## clean Ir(111), surface Ir atom (bonded to 9 Ir, and to Al of the adsorbate; level with the adsorbate-free surface's top heavy atom) beside the adsorbed product of the step AlHMe2 → AlMe2* + H*, coverage = 0.98/nm2
RPBE ΔSCF on r2SCAN+rVV10 geometries results
remark: its lab check passed, but had no case like this; the product may have lower forms
Ir 4f7/2 BE (vs. E_F, one-point calibration to experiment): 60.31 eV
Ir 4f7/2 relative binding energy (substrate line set to zero): -0.49 eV